Calculated properties

When an O vacancy near the o-HfO2(100)/a-SiO2 interface (depth 4.5 Å in o-HfO2 (from interface 2), 3-fold Hf-coordinated site) is calculated with HSE06 (remark: one site in one model; a metastable level; this method missed its lab check), the -1/-2 trap level above the valence band edge of amorphous SiO2 is 5.73 eV and the E_CBM(a-SiO2) − ε(-1/-2) is 1.74 eV.
When near-interfacial Si-site C in the SiO2/4H-SiC(11-20) system (2.0 Å deep in the a-SiO2 layer measured from interface 2, bonded to 1 C and 3 O) is calculated with HSE06 (remark: one site in one model; one charge is only metastable; includes a wider rearrangement of the stack; not converged with the cell's size; its depth differs with its charge; this method missed its lab check), the -1/-2 trap level above the valence band edge of amorphous SiO2 is 5.30 eV and the E_CBM(a-SiO2) − ε(-1/-2) is 2.18 eV.